## WMoIrCu in Pmm2
RPBE results
density of states within about 0.2 eV of the Fermi level: 0.659 states/eV per atom
mean Fermi velocity: 4.141 10⁵ m/s

## InCu3O2 in R-3m, +3.6% biaxial strain in the (0001) plane
LDA (VWN) results
density of states within about 0.2 eV of the Fermi level: 0.049 states/eV per atom

## CaPd5 in P6/mmm, +0.75% shear strain between [11-20] and [0001]
PBEsol results
density of states within about 0.2 eV of the Fermi level: 0.849 states/eV per atom
energy relative to the unstrained cell: 0.182 meV/atom
shear stress: 0.441 GPa

## AlCu in P-1, +2% uniaxial strain along [001]
PW91 results
density of states within about 0.2 eV of the Fermi level: 0.220 states/eV per atom